Simulation summary

With r2SCAN, we obtain for a 2D sheet of PtSe2 (in-plane uniaxial ε = -0.5%, ⊥ shortest lattice translation) an average nearest-neighbor distance of 2.509 Å, a vertical height h between the lowest and highest atoms of 2.645 Å, a shortest center-to-vertex distance in the Se coordination polyhedron of 2.509 Å, a maximum first-shell Se–neighbour separation r_max of 2.512 Å and a resulting in-plane strain in the transverse direction of 0.134 %.